Simulation summary

At the r2SCAN level, an In atom (neighbours O at 2.08, 2.08, 2.23, 2.40 and 2.47 Å; nearest metal Zn at 2.98 Å; 3.77 Å from the defect) at an O vacancy holding one H (charge 0; as H on metal; the missing O was bonded to 2 Ga and 1 Zn; nearest metals Ga at 1.7 Å, Ga at 1.8 Å, Zn at 3.1 Å, Zn at 3.4 Å and In at 3.8 Å) in InGaZnO4 in a low-density amorphous state at 5.24 g/cm³ (remark: a learned potential made the glass; this form is never the stable one in HSE06) shows a s-orbital spin population in the atom's PAW sphere of 0.031 electrons, a p-orbital spin population in the atom's PAW sphere of 0.030 electrons and a d contribution to the atomic spin moment inside the PAW sphere of 0.010 electrons.